Computed values

AuYTe2 (Cm, no. 8)
functional: r²SCAN+rVV10
mean Bader basin volume (Y): 15.8 Å³
mean Bader basin volume (Au): 26.3 Å³
mean Bader basin volume (Te): 38.6 Å³

V2CoS6 (C2/m, no. 12)
functional: r²SCAN+rVV10
mean Bader basin volume (Co): 11.4 Å³
mean Bader basin volume (V): 8.4 Å³
mean Bader basin volume (S): 21.0 Å³

CaLaSb4 (Cmmm)
functional: r²SCAN+rVV10
mean Bader basin volume (Ca): 15.3 Å³
mean Bader basin volume (La): 25.0 Å³
mean Bader basin volume (Sb): 39.0 Å³

Zn20Ir2Ce (Fd-3m, no. 227)
functional: r2SCAN meta-GGA
mean Bader basin volume (Ce): 19.8 Å³
mean Bader basin volume (Ir): 19.8 Å³
mean Bader basin volume (Zn): 14.7 Å³

Zr2SiAs3 (P-4m2, no. 115)
functional: r2SCAN meta-GGA
mean Bader basin volume (Zr): 13.6 Å³
mean Bader basin volume (Si): 17.2 Å³
mean Bader basin volume (As): 22.3 Å³

Mn2OF2 (C2/c, no. 15)
functional: r²SCAN+U
mean Bader basin volume (Mn): 10.6 Å³
mean Bader basin volume (O): 14.3 Å³
mean Bader basin volume (F): 13.4 Å³

K2Rb2F5 (Cmce, no. 64)
functional: r2SCAN meta-GGA
mean Bader basin volume (Rb): 25.7 Å³
mean Bader basin volume (K): 18.0 Å³
mean Bader basin volume (F): 17.1 Å³

TaS2I2 (P-1, no. 2)
functional: r²SCAN+rVV10
mean Bader basin volume (Ta): 13.3 Å³
mean Bader basin volume (S): 24.2 Å³
mean Bader basin volume (I): 40.6 Å³

C13H16O4S (P21, no. 4)
functional: r²SCAN+rVV10
mean Bader basin volume (C): 10.3 Å³
mean Bader basin volume (H): 6.3 Å³
mean Bader basin volume (O): 16.2 Å³
mean Bader basin volume (S): 7.1 Å³

CdTlRb2Br6 (P21/c, no. 14)
functional: r²SCAN+rVV10
mean Bader basin volume (Rb): 29.4 Å³
mean Bader basin volume (Tl): 23.8 Å³
mean Bader basin volume (Cd): 16.9 Å³
mean Bader basin volume (Br): 39.3 Å³

La2Zn2Ge (C2/m)
functional: r2SCAN meta-GGA
mean Bader basin volume (La): 24.3 Å³
mean Bader basin volume (Zn): 21.2 Å³
mean Bader basin volume (Ge): 27.9 Å³

Ti2Zr3Pb5O15 (Cmm2, no. 35)
functional: r2SCAN meta-GGA
mean Bader basin volume (Pb): 20.7 Å³
mean Bader basin volume (Zr): 10.1 Å³
mean Bader basin volume (Ti): 7.3 Å³
mean Bader basin volume (O): 13.4 Å³

InCuY2 (Fm-3m, no. 225)
functional: r2SCAN meta-GGA
mean Bader basin volume (Y): 17.6 Å³
mean Bader basin volume (Cu): 25.8 Å³
mean Bader basin volume (In): 35.4 Å³

NpNiSrS3 (Cmcm, no. 63)
functional: r2SCAN meta-GGA
mean Bader basin volume (Sr): 18.6 Å³
mean Bader basin volume (Ni): 13.1 Å³
mean Bader basin volume (Np): 19.0 Å³
mean Bader basin volume (S): 25.9 Å³

Sc3AgN (I4/mcm)
functional: r2SCAN meta-GGA
mean Bader basin volume (Sc): 11.8 Å³
mean Bader basin volume (Ag): 35.7 Å³
mean Bader basin volume (N): 14.8 Å³

ordered Sr1.5Ca0.5Ni (C2/m, no. 12)
functional: r²SCAN+rVV10
mean Bader basin volume (Sr): 34.6 Å³
mean Bader basin volume (Ca): 32.3 Å³
mean Bader basin volume (Ni): 34.8 Å³

Ta4Al5 (I4/mmm)
functional: r2SCAN meta-GGA
mean Bader basin volume (Ta): 20.1 Å³
mean Bader basin volume (Al): 13.3 Å³

GaZn6AuBa2 (C2/m, no. 12)
functional: r2SCAN meta-GGA
mean Bader basin volume (Ba): 29.3 Å³
mean Bader basin volume (Au): 28.0 Å³
mean Bader basin volume (Zn): 19.5 Å³
mean Bader basin volume (Ga): 24.3 Å³

Sn2In2Ir3 (C2/m, no. 12)
functional: r2SCAN meta-GGA
mean Bader basin volume (Ir): 21.2 Å³
mean Bader basin volume (In): 18.2 Å³
mean Bader basin volume (Sn): 20.2 Å³

ordered Ba0.75Sr0.25B6 (P4/mmm, no. 123)
functional: r2SCAN meta-GGA
mean Bader basin volume (Ba): 21.8 Å³
mean Bader basin volume (Sr): 17.0 Å³
mean Bader basin volume (B): 9.3 Å³

RhK2F6 (P-3m1, no. 164)
functional: r2SCAN meta-GGA
mean Bader basin volume (K): 18.2 Å³
mean Bader basin volume (Rh): 10.3 Å³
mean Bader basin volume (F): 13.9 Å³

Ag4Sr2Sb3As (P-4m2, no. 115)
functional: r²SCAN+rVV10
mean Bader basin volume (Sr): 20.5 Å³
mean Bader basin volume (Ag): 22.2 Å³
mean Bader basin volume (Sb): 30.6 Å³
mean Bader basin volume (As): 25.7 Å³

Co5Nb3 (Cmmm, no. 65)
functional: r2SCAN meta-GGA
mean Bader basin volume (Nb): 13.5 Å³
mean Bader basin volume (Co): 13.6 Å³

Ti3AlCa4Si4O19F (P-1, no. 2)
functional: r2SCAN meta-GGA
mean Bader basin volume (Ca): 11.8 Å³
mean Bader basin volume (Al): 3.2 Å³
mean Bader basin volume (Ti): 6.7 Å³
mean Bader basin volume (Si): 2.8 Å³
mean Bader basin volume (O): 14.2 Å³
mean Bader basin volume (F): 11.4 Å³

Ag6Ba4F19 (I23, no. 197)
functional: r2SCAN meta-GGA
mean Bader basin volume (Ag): 15.3 Å³
mean Bader basin volume (Ba): 23.4 Å³
mean Bader basin volume (F): 14.2 Å³

Zr2Pd3Au (P4mm)
functional: r2SCAN meta-GGA
mean Bader basin volume (Zr): 13.1 Å³
mean Bader basin volume (Pd): 19.3 Å³
mean Bader basin volume (Au): 21.4 Å³

C12H16N2O12 (P-1, no. 2)
functional: r²SCAN+rVV10
mean Bader basin volume (C): 6.7 Å³
mean Bader basin volume (H): 3.7 Å³
mean Bader basin volume (O): 15.9 Å³
mean Bader basin volume (N): 13.7 Å³

Ag4O3 (C2/c, no. 15)
functional: r2SCAN meta-GGA
mean Bader basin volume (Ag): 19.3 Å³
mean Bader basin volume (O): 11.7 Å³

CrCo2Ni9 (P4/mmm)
functional: r2SCAN meta-GGA
mean Bader basin volume (Cr): 9.7 Å³
mean Bader basin volume (Co): 10.4 Å³
mean Bader basin volume (Ni): 11.0 Å³

CuTmAs2 (P4/nmm, no. 129)
functional: r2SCAN meta-GGA
mean Bader basin volume (Tm): 14.8 Å³
mean Bader basin volume (Cu): 12.7 Å³
mean Bader basin volume (As): 22.4 Å³

PtFeMn6 (P4/mmm, no. 123)
functional: r2SCAN meta-GGA
mean Bader basin volume (Mn): 12.7 Å³
mean Bader basin volume (Fe): 14.6 Å³
mean Bader basin volume (Pt): 21.3 Å³

ZnRu5Sc2B2 (P4/mbm, no. 127)
functional: r2SCAN meta-GGA
mean Bader basin volume (Sc): 9.7 Å³
mean Bader basin volume (Ru): 16.8 Å³
mean Bader basin volume (Zn): 11.8 Å³
mean Bader basin volume (B): 7.7 Å³